{"compound": "amorphous phase of SrTiO3", "system": "reaction Ti-O + NH3 → Ti-NH2 + H-O of one molecule with one Ti-O bond, at one 1.83 Å bond picked as typical, with the attacked Ti bonded to 5 O, and the leaving O to 2 Ti and 2 Sr at angles of 90°, 94° and 129° to the bond, before the molecule comes", "method": "r2SCAN+rVV10", "remark": "a learned potential made the glass", "Bader atomic charge Q of the attacked titanium centre [e]": 2.18, "partial charge (Bader) on the leaving O [e]": -1.27}